Calculated properties

Task: estimate the diffusion Monte Carlo on cohesion (with LDA's fixed nodes, against r²SCAN+rVV10) result for TeO$_2$ (tellurium(IV) oxide) (Ama2).
Answer: cohesive energy correction ΔE$_{coh}$ from diffusion quantum Monte Carlo -0.39 eV per atom

Task: estimate the diffusion Monte Carlo on cohesion (with LDA's fixed nodes, against r²SCAN) result for Cs2SeF6 (Fm-3m).
Answer: cohesive energy correction ΔE$_{coh}$ from diffusion quantum Monte Carlo -0.18 eV per atom

Task: estimate the diffusion Monte Carlo on cohesion (with LDA's fixed nodes, against r²SCAN+rVV10) result for zinc-blende BP (F-43m).
Answer: cohesive energy correction ΔE$_{coh}$ from diffusion quantum Monte Carlo -0.23 eV per atom

Q: What does diffusion Monte Carlo on cohesion (with LDA's fixed nodes, against r²SCAN+rVV10) give for antifluorite dirubidium oxide?
A: The cohesive energy correction ΔE$_{coh}$ from diffusion quantum Monte Carlo is -0.10 eV per atom.

Q: What does diffusion Monte Carlo on cohesion (with LDA's fixed nodes, against r²SCAN+rVV10) give for Na$_3$ScBr$_6$ (P2$_1$/c)?
A: The cohesive energy correction ΔE$_{coh}$ from diffusion quantum Monte Carlo is -0.07 eV per atom.

Q: What does diffusion Monte Carlo on cohesion (with LDA's fixed nodes, against r²SCAN+rVV10) give for Mg(IO3)2 (P21)?
A: The cohesive energy correction ΔE$_{coh}$ from diffusion quantum Monte Carlo is -0.26 eV per atom.

Task: estimate the diffusion Monte Carlo on cohesion (with LDA's fixed nodes, against r²SCAN+rVV10) result for Sb$_2$O$_5$ (diantimony pentoxide) (C2/c).
Answer: cohesive energy correction ΔE$_{coh}$ from diffusion quantum Monte Carlo -0.04 eV per atom

Q: What does diffusion Monte Carlo on cohesion (with LDA's fixed nodes, against r²SCAN) give for BeSiN$_2$ (beryllium silicon nitride) (Pmc2$_1$)?
A: The cohesive energy correction ΔE$_{coh}$ from diffusion quantum Monte Carlo is -0.04 eV per atom.